crystal; symmetry; system; theory; result
BaSrMg2Co2Ga4; P4/mmm; (1,1) superlattice; SOGGA; volume 20.5 Å³ per atom
LaAuCuGa2; P4/nmm; -; PET-OMat-S (machine-learned potential); volume 19.9 Å³ per atom
Nb2CoIrSi2; P-4m2; (1,1) superlattice; DFT-PBEsol; bulk modulus 213 GPa
MoV4; I4/m; -; MACE-MPA-0 (machine-learned potential); volume 13.9 Å³ per atom
Pb2SeS; R-3m; (2,2) superlattice; DFT-HSE06; energy of formation -0.58 eV per atom
MnCo; Cmcm; -; revTPSS; theoretical band gap 0.00 eV
NpAl2; P6/mmm; -; MACE-MPA-0 (machine-learned potential); energy of formation -0.11 eV per atom
Zn2Cd2SSeTe2; C2; (1,1) superlattice; PET-MAD-S 1.6+D3(BJ) (machine-learned potential); bulk modulus 52 GPa